First-principles data

| Formula | System | Method | Length of the Al–O bond that is cleaved in the reaction [Å] | Mayer bond order of the reaction's scissile Al–O bond | Length of the H–S bond that is cleaved in the reaction [Å] | Mayer bond order of the reaction's scissile H–S bond | r(Al–S) for the bond made in the reaction [Å] | Mayer bond order of the Al–S bond formed in the reaction |
|---|---|---|---|---|---|---|---|---|
| product complex of the gas-phase protolysis Al(CH3CH(CH3)O)(CH3)2 + CH3SH → Al(CH3S)(CH3)2 + CH3CH(CH3)OH | singlet spin state | ωB97X-D3(BJ) | 1.99 | 0.47 | 2.57 | 0.07 | 2.24 | 1.01 |